With r2SCAN, we obtain for monoclinic TiHfCN (space group #6) (+1.6% uniaxial strain along [001], other dimensions held) an average nearest-neighbour interatomic distance of 2.190 Å, a shortest bond length from Hf to its first coordination sphere of 2.210 Å and a longest center-to-vertex distance in the Hf coordination polyhedron of 2.300 Å.